r²SCAN predicts that the (021) surface of TeO3 [C2/c] (remark: may be polar) has a γ_surf of 0.52 J/m2.

PBEsol predicts that a (101) slab of NbNiAs (niobium nickel arsenide) [Pnma, no. 62] (no spin) has a γ_surf of 1.89 J/m2.

r²SCAN predicts that a (120) slab of Ta2IrSi (tantalum iridium silicide) [P4_2/n, no. 86] has a γ_surf of 2.45 J/m2.

r2SCAN+U predicts that a (001) slab of FeMoF6 (iron molybdenum fluoride) [Imma, no. 74] has a γ_surf of 0.47 J/m2.

r²SCAN gives a (211) slab of A15 Nb3Si [Pm-3n, no. 223] a γ_surf of 2.11 J/m2.

r2SCAN+rVV10 predicts that the (01-12) surface of LiZnIn3Bi4 [R3m] has a γ_surf of 0.48 J/m2.

r²SCAN predicts that a (011) slab of olivine lithium magnesium phosphate has a γ_surf of 1.09 J/m2.

r2SCAN+rVV10 predicts that the (010) surface of In12P10S3 [Cc] has a γ_surf of 0.47 J/m2.

r2SCAN+rVV10 predicts that a (100) slab of 3C-silicon carbide (remark: may be polar) has a γ_surf of 3.79 J/m2. Measurements on SiC (phase not stated) find a mean surface energy of 2.8 J/m² (ceramic).

r²SCAN gives a (210) slab of Co-Ga compound Co3Ga4 [P4/mmm, no. 123] a γ_surf of 1.68 J/m2.

r²SCAN predicts that a (02-21) slab of rhombohedral perovskite mercury titanate [R3c, no. 161] has a γ_surf of 0.88 J/m2.

r²SCAN gives a (110) slab of Sr3VO6 (strontium vanadium oxide) [Cmc2_1, no. 36] a γ_surf of 0.62 J/m2.

r²SCAN gives the (101) surface of SrSiAs2 [I-42d] (remark: may be polar) a γ_surf of 0.75 J/m2.

r²SCAN gives a (001) slab of GaV4O10 (gallium vanadium oxide) [C2/m, no. 12] (remark: perhaps lowered by a distortion) a γ_surf of 0.22 J/m2.

r2SCAN+rVV10 gives a (10-10) slab of TlAgCd2Te3 (thallium silver cadmium telluride) [P6_3/mmc, no. 194] a γ_surf of 0.31 J/m2.

r2SCAN+rVV10 gives the (01-15) surface of ScZr2NbFe8 [R3m] a γ_surf of 2.79 J/m2.